DFT results

We ran GGA-PBE on Mg2SnGeO6 (R3) (+2% biaxial strain parallel to (11-20)) and found that its average electron effective mass is 0.30 m_0.
When CsPbF2I (Pmmm) is calculated with GGA-PBE, the average electron effective mass is 0.48 m_0.
When LuYO3 (P3m1) (10 GPa) is calculated with GGA-PBEsol, the average electron effective mass is 0.80 m_0.
We ran r²SCAN on CdZnTe2 (Cm) and found that its average electron effective mass is 0.10 m_0.
When Y2NAs (P3m1) is calculated with r²SCAN, the average electron effective mass is 0.34 m_0.
When Pb4SSeTe2 (C2) is calculated with GGA-PBE, the average electron effective mass is 0.18 m_0.
When ZB InP (-0.75% strain applied along the [110] axis) is calculated with RPBE, the average electron effective mass is 0.05 m_0. Experiment gives unstrained InP (F-43m) an electron mass of 0.077 m_e (at Γ).
When La3YO6 (Pm) (-0.5% biaxial strain parallel to (001)) is calculated with GGA-PBEsol, the average electron effective mass is 1.20 m_0.
When wurtzite AlN (P63mc) is calculated with LDA, the average electron effective mass is 0.31 m_0.
When AgBi2S3Br (P21/m) (+2.4% strain applied along the [100] axis) is calculated with MS2, the average electron effective mass is 0.28 m_0.
When TlInClBr (P4mm) (+1% strain applied along the [001] axis) is calculated with GGA-PBE (remark: doubtful), the average electron effective mass is 0.28 m_0.
We ran GGA-PBEsol on Li2NbBiO6 (R-3) and found that its average electron effective mass is 0.70 m_0.